DFT results

W_5 on clean Ti-terminated TiN(111), lowest heaped or upright form by DFT (PBEsol) (remark: includes a change of the slab's own moment; the slab's magnetism may be an artefact) => shortest W-W bond length in the cluster 2.37 Å, d_min to surface Ti 2.48 Å, Q_Bader of the cluster -2.31 e, net Hirshfeld spin moment of the cluster 0.0 Bohr magnetons, cluster–substrate binding energy excluding the relaxation of the detached cluster (positive = bound) 15.64 eV